Simulation summary

Formula; Case; Theory; Remark; Height of the Fermi level above the conduction band bottom in the undoped crystal with the same free-electron density and a uniform neutralising background [eV]
C-doped BP (F-43m, 6.25% of B sites substituted, 2.7×10²¹ cm⁻³); periodic array of neutral dopants, at the undoped r2SCAN lattice, no spin-orbit coupling; HSE06 on r²SCAN geometries; not checked against measurements; 0.486